rSCAN predicts that β-cristobalite SiO<sub>2</sub> (I-42d) (+2% biaxial strain parallel to (001), zero out-of-plane strain) has an electron band mass of 0.56 m_e. When SiO2 (amorphous) is measured, the electron mass is 0.5 m_e (film, tunnelling effective mass, thermally grown thin oxide, Fowler-Nordheim tunnelling).